rhombohedral Mn3CoSi4 in R3, rhombohedral was studied in Meep, on r2SCAN, where its wire-grid extinction ratio (ER) at λ = 365 nm equals 26.7 dB and its transmission of the wire grid at 365 nm equals 66 %.
IrCu in R-3m was studied in Meep, on r2SCAN, where its wire-grid extinction ratio (ER) at λ = 365 nm equals 28.2 dB and its transmission of the wire grid at 365 nm equals 69 %.
tetragonal Li2Ba3Pb5 in P4/mbm, tetragonal was studied in Meep, on r2SCAN, where its wire-grid extinction ratio (ER) at λ = 365 nm equals 20.4 dB and its transmission of the wire grid at 365 nm equals 64 %.
rhombohedral NaSc3Se4 in R-3m, rhombohedral was studied in Meep, on r2SCAN, where its wire-grid extinction ratio (ER) at λ = 365 nm equals 12.8 dB and its transmission of the wire grid at 365 nm equals 74 %.
Within Meep, on r2SCAN, BaSrMo2O6 in Fm-3m is found to have a wire-grid extinction ratio (ER) at λ = 365 nm of 0.7 dB and a transmission of the wire grid at 365 nm of 93 %.
Within Meep, on r2SCAN with the gap of HSE06, orthorhombic TlNi3O6 in Cmcm, orthorhombic is found to have a wire-grid extinction ratio (ER) at λ = 365 nm of 22.8 dB and a transmission of the wire grid at 365 nm of 68 %.
Within Meep, on r2SCAN, orthorhombic CsAu3Pb4 in Cmcm, orthorhombic is found to have a wire-grid extinction ratio (ER) at λ = 365 nm of 20.0 dB and a transmission of the wire grid at 365 nm of 65 %.
Within Meep, on r2SCAN+U with the gap of HSE06, orthorhombic Y3VO6 in Cmc21, orthorhombic is found to have a wire-grid extinction ratio (ER) at λ = 365 nm of 1.2 dB and a transmission of the wire grid at 365 nm of 92 %.